Formula & Symmetry & Method & Result \\
\hline
Mo2NiB2 & P4/mbm & DFT (r2SCAN) & smallest boron–boron separation d_min 1.80 Å; first-neighbor distance r(Ni–B) 2.29 Å; first-neighbor distance r(Mo–B) 2.32 Å \\
trigonal CoNiZnF6 & P-31c, trigonal & r²SCAN+U shifted to the HSE06 gap & n⊥c (λ = 589 nm) 1.58; refractive index nc at 589 nm 1.55 \\
monoclinic ScY5P6 & C2/m, monoclinic & DFT (r2SCAN) & enthalpy of formation -1.82 eV/atom \\
tetragonal AuCu5Pd4 & P4/mmm, tetragonal & DFT (r2SCAN) & interband imaginary permittivity ε″ at 3 eV 9.6; interband imaginary permittivity ε″ at 5 eV 5.4 \\
tetragonal FeCd6O8 & I4/mmm, tetragonal & r²SCAN+U & m(Fe) 3.42 μ_B \\
tetragonal SnY5Te4 & I4/m, tetragonal & r²SCAN+rVV10 & first-neighbor distance r(Y–Sn) 2.99 Å; first-neighbor distance r(Y–Te) 3.08 Å \\
triclinic WTmO4Cl & P-1, triclinic & DFT (r2SCAN) & hole effective mass along the c axis 0.67 m₀; hole effective mass mh* at 14° from [100] 15 m₀ \\
triclinic CrGa2S4 & P-1, triclinic & r²SCAN+rVV10 & effective mass of electrons 0.39 m₀ \\